compound, system, theory, remark, result
amorphous ZrO2, one N2 molecule, transition-state theory on r2SCAN on r2SCAN+rVV10 geometries, "not checked against measurements; a learned potential made the glass; for the intact gas, which may also react with the glass; uncertain by an order of magnitude or more; a real film may be far more permeable; in some cells one of the path's saddles is unconfirmed, so the barrier may be too low, or a lower path may be missing", "base-10 logarithm of the dilute-gas permeability P in mol/(m s Pa) at 25 °C, median across 5 cells -104.6; base-10 logarithm of the dilute-gas permeability P in mol/(m s Pa) at 200 °C, median across 5 cells -71.8; base-10 logarithm of the dilute-gas permeability P in mol/(m s Pa) at 400 °C, median across 5 cells -55.1"
amorphous SiOCN network in which 11% of the atoms are hydrogen (simulation cell Si₄₀O₄₀N₁₈C₁₀H₁₄), one CH4 molecule, transition-state theory on r2SCAN on r2SCAN+rVV10 geometries, not checked against measurements; the glass is a bond-switching model; uncertain by an order of magnitude or more; a real film may be far more permeable, "base-10 logarithm of the dilute-gas permeability P in mol/(m s Pa) at 200 °C, median across 5 cells -32.6; base-10 logarithm of the dilute-gas permeability P in mol/(m s Pa) at 400 °C, median across 5 cells -27.4"